Computed values

At the DFT-LDA level, CoMnSeTe in P3m1 shows a magnetic moment per atom of 1.0 Bohr magnetons per atom.

According to r2SCAN meta-GGA, the (100) face of AlMnY in P4/nmm (8.4 Å thick film) has a magnetic moment per atom of 1.0 Bohr magnetons per atom.

According to GGA-PBEsol, the (11-20) face of CuCo in P-6m2 (4.9 Å thick film) has a magnetic moment per atom of 0.9 Bohr magnetons per atom.

At the GGA-PBEsol level, the (110) face of SnCo$_{2}$V in Fm-3m (6.3 Å thick film) shows a magnetic moment per atom of 0.1 Bohr magnetons per atom.